Computed values

Crystal; Symmetry; Case; Method; Remark; Volume per atom [Å³ per atom]
silver tetraiodozincate; P-42m; -; WC; -; 34.7
MgAgInSi; Cm; -; DFT-r2SCAN; -; 20.7
Pt2AuZn3; P4/mmm; at 3 GPa; CHGNet 0.3.0 (machine-learned potential); doubtful: it relaxed to a cell whose proportions differ from the given one's by over 8%; 15.0
CaRh2GaSi; I4mm; -; AM05; -; 17.1
SnGeAs2; I-42d; -; DFT-PBEsol; -; 23.9
InGaAl2P2Sb2; Pm; -; LAK; -; 26.9
Ge3SnC4; Pm; -; GFN1-xTB (tight binding); -; 13.6
MgCu2GeTe4; I-42m; at 8 GPa; vdW-DF-cx; -; 25.7